Computed values

1. monoclinic HfO2 (P21/c), F on O's site next to Zr on Hf's site, in its lowest form at each charge: HSE06 (remark: the supercell may bias an open shell's anisotropy; its two charges lie on unlike sites or axes; not checked against measurements) (0/-1) charge transition level above the VBM at -1.5% hydrostatic volume change 5.658 eV, (0/-1) charge transition level above the VBM at +1.5% hydrostatic volume change 5.589 eV, CTL (0/-1) referenced to the valence band edge, -2% in-plane biaxial strain on (001) 5.807 eV, CTL (0/-1) referenced to the valence band edge, +2% in-plane biaxial strain on (001) 5.470 eV, defect level E(0/-1) − E_v, uniaxially stressed along [100] to -1% strain 5.673 eV, defect level E(0/-1) − E_v, uniaxially stressed along [100] to +1% strain 5.560 eV
2. HfSiO4 (I41/amd), N on O's site next to Y on Hf's site, in its lowest form at each charge: HSE06 (remark: the pair may not be bound; the supercell may bias an open shell's anisotropy; not checked against measurements) (-1/-2) charge transition level above the VBM at -1.5% hydrostatic volume change 3.161 eV, (-1/-2) charge transition level above the VBM at +1.5% hydrostatic volume change 3.097 eV, CTL (-1/-2) referenced to the valence band edge, -2% in-plane biaxial strain on (001) 3.117 eV, CTL (-1/-2) referenced to the valence band edge, +2% in-plane biaxial strain on (001) 3.112 eV, Fermi level above E_V at which the stable charge state changes between -1 and -2, for the lowest-energy defect orientation at -1% strain under uniaxial stress along [100] 3.146 eV, Fermi level above E_V at which the stable charge state changes between -1 and -2, for the lowest-energy defect orientation at +1% strain under uniaxial stress along [100] 3.145 eV